DFT results

[DD-PBE0 on HSE06 geometries] anatase TiO2 in I41/amd, no. 141, substitutional Cr impurity at the Ti site, charge 0, spin 1, about C2v symmetry, nucleus: Ti with 6 O at 1.86 to 2.04 Å, 3.02 Å from the atom with the most spin, mean of 2 alike: Voronoi atomic spin population ρ = 0.011 electrons